Simulation summary

[hybrid DFT (HSE06)] RhIn6 (No. 123): B_0 = 56 GPa
[DFT-PBEsol] Mg2CoSn (No. 194): B_0 = 80 GPa
[DFT-PBEsol] LaYMg2Cd4 (P4/mmm): B_0 = 58 GPa
[DFT-PBEsol] Ti2NiPtAl10 (No. 139): B_0 = 119 GPa